Computed values

| Formula | Symmetry | Case | Theory | Remark | Result |
|---|---|---|---|---|---|
| PbSiGe2 | P3m1 | - | PBEsol | - | electronic DOS in a window of about ±0.4 eV centered on the Fermi energy 0.177 states/eV per atom |
| RuIr2NbO8 | Cmm2 | +1.6% uniaxial strain along [001] | vdW-DF-cx | - | electronic DOS in a window of about ±0.4 eV centered on the Fermi energy 0.443 states/eV per atom; largest local magnetic moment (spin contribution) 0.002 Bohr magnetons |
| VSnS4 | P2/m | +1.5% biaxial strain in the (100) plane, other dimensions held | PBE+D3(BJ) | not the ground state | electronic DOS in a window of about ±0.4 eV centered on the Fermi energy 0.537 states/eV per atom; largest local magnetic moment (spin contribution) 0.808 Bohr magnetons; E_strained − E_unstrained 4.625 meV/atom; mean in-plane stress (negative in compression) 2.368 GPa |
| Ru2CoSn | Fm-3m | - | PBEsol | - | electronic DOS in a window of about ±0.4 eV centered on the Fermi energy 1.350 states/eV per atom; spin polarization near the Fermi level -23.11 %; largest local magnetic moment (spin contribution) 1.856 Bohr magnetons |
| monoclinic Ni4B3 | - | - | PBEsol | - | electronic DOS in a window of about ±0.4 eV centered on the Fermi energy 0.426 states/eV per atom |
| TiHf2VO8 | Pmmm | in the TiHf2NbO8 lattice | LDA | - | electronic DOS in a window of about ±0.4 eV centered on the Fermi energy 0.249 states/eV per atom; spin polarization near the Fermi level 92.68 %; largest local magnetic moment (spin contribution) 0.994 Bohr magnetons |
| Zr4Co7Ge6 | Im-3m | -0.8% biaxial strain in the (001) plane | PBEsol | - | electronic DOS in a window of about ±0.4 eV centered on the Fermi energy 0.486 states/eV per atom; E_strained − E_unstrained 1.891 meV/atom; mean in-plane stress (negative in compression) -2.779 GPa |
| Ta3SnS6 | P6_3/mcm | (11-20) in-plane biaxial strain of -1% | PBEsol | - | electronic DOS in a window of about ±0.4 eV centered on the Fermi energy 0.257 states/eV per atom; E_strained − E_unstrained 2.200 meV/atom; mean in-plane stress (negative in compression) -1.617 GPa |
| Co3Ni2Si10 | C2/m | -2% uniaxial strain parallel to [001] | LDA | - | electronic DOS in a window of about ±0.4 eV centered on the Fermi energy 0.211 states/eV per atom |
| Ba2YCu3O8 | P4/mmm | (100) in-plane biaxial strain of +1.5% | PBEsol | - | electronic DOS in a window of about ±0.4 eV centered on the Fermi energy 0.538 states/eV per atom; E_strained − E_unstrained 2.932 meV/atom; mean in-plane stress (negative in compression) 2.695 GPa |
| β-cupric pyrophosphate | C2/m | P = 3 GPa | PBEsol | - | electronic DOS in a window of about ±0.4 eV centered on the Fermi energy 0.194 states/eV per atom; spin polarization near the Fermi level -31.20 %; largest local magnetic moment (spin contribution) 0.611 Bohr magnetons |
| HfZr2NbO8 | Pmm2 | +1.6% uniaxial strain along [001], other dimensions held | PBEsol | doubtful | electronic DOS in a window of about ±0.4 eV centered on the Fermi energy 0.259 states/eV per atom |
| LiMg14Zr | Amm2 | - | r2SCAN | - | electronic DOS in a window of about ±0.4 eV centered on the Fermi energy 0.465 states/eV per atom |
| Zr4SeTe7 | P3m1 | - | r2SCAN | - | electronic DOS in a window of about ±0.4 eV centered on the Fermi energy 0.263 states/eV per atom |
| W4Mo3N7 | P-6m2 | - | PBE | - | electronic DOS in a window of about ±0.4 eV centered on the Fermi energy 0.552 states/eV per atom |
| Ti3Ta3C4Si2 | P3m1 | (0001) in-plane biaxial strain of +0.8% | PBE | - | electronic DOS in a window of about ±0.4 eV centered on the Fermi energy 0.377 states/eV per atom; E_strained − E_unstrained 1.677 meV/atom; mean in-plane stress (negative in compression) 2.715 GPa |